Task: estimate the PBEsol on HSE06 geometries result for a regular Si-Si bond with added S (charge 0; 0.9 Å into the Si from the interface; nearest its centre are S at 0.8 Å, Si at 1.8 Å and Si at 1.8 Å) in a stack of nitrided SiO2/Si(001) (remark: atoms' shifts narrowly missed their lab check; one small model of the interface).
Answer: initial-state contribution to the defect-induced Si 2p binding-energy shift of an atom 3.4 Å from the defect's center 0.15 eV, initial-state contribution to the defect-induced O 1s binding-energy shift of an atom 3.7 Å from the defect's center -0.07 eV, initial-state contribution to the defect-induced Si 2p binding-energy shift of an atom 3.9 Å from the defect's center -0.02 eV, initial-state Si 2p BE shift due to the defect for the atom with the lower of 2 distinct values 4.0 Å from its center -0.16 eV, initial-state Si 2p core-level shift (CLS) in binding energy due to the defect for a single atom at 4.0 Å from its centre (higher in value of 2 inequivalent sites there) 0.00 eV and initial-state contribution to the defect-induced O 1s binding-energy shift of an atom 4.1 Å from the defect's center 0.05 eV

Task: estimate the PBEsol on HSE06 geometries result for an O vacancy (charge -1; spin moment 1 μB; 0.6 Å into the amorphous SiO2 from the interface; nearest its centre are Si at 1.3 Å, Hf at 2.0 Å and O at 2.3 Å) in a stack of m-phase HfO2(001) on an amorphous SiO2 layer (remark: atoms' shifts narrowly missed their lab check; one small model of the interface).
Answer: initial-state contribution to the defect-induced Si 2p binding-energy shift of an atom 1.3 Å from the defect's center -0.95 eV, initial-state contribution to the defect-induced Hf 4f binding-energy shift of an atom 2.0 Å from the defect's center -0.69 eV, initial-state contribution to the defect-induced O 1s binding-energy shift of an atom 2.3 Å from the defect's center -0.78 eV, initial-state contribution to the defect-induced O 1s binding-energy shift of an atom 2.6 Å from the defect's center -0.46 eV, defect-induced O 1s core-level binding energy shift (initial-state approximation, single atom at 2.7 Å from the defect centre, 3rd highest in value of 3 groups there) -0.62 eV and change in O 1s binding energy on introducing the defect (initial-state model, single-atom value, 2nd highest among 3 kinds of site 2.7 Å from the defect centre) -0.37 eV